Computed values

## SmRh4Sn6 [I-42m]
r²SCAN results
formation energy: -0.61 eV per atom

## SrSc4Pd5 [#123]
r²SCAN results
formation energy: -0.84 eV per atom